First-principles data

trigonal manganous ferrocyanide (Mn2Fe(CN)6) (#162) by r²SCAN shifted to the HSE06 gap → long-wavelength refractive index 1.94, ε_∞ 3.75, index of refraction n for 589 nm light 1.98, long-wavelength Δn 0.164, birefringence at 589 nm 0.181, V-number 29